LaMnFeC2 (space group I-4m2); r²SCAN; average QTAIM atomic volume of La 19.8 Å^3; average QTAIM atomic volume of Mn 9.1 Å^3; average QTAIM atomic volume of Fe 9.6 Å^3; average QTAIM atomic volume of C 12.3 Å^3
LaRuC2 (space group Amm2); r²SCAN; average QTAIM atomic volume of La 20.2 Å^3; average QTAIM atomic volume of Ru 18.4 Å^3; average QTAIM atomic volume of C 11.2 Å^3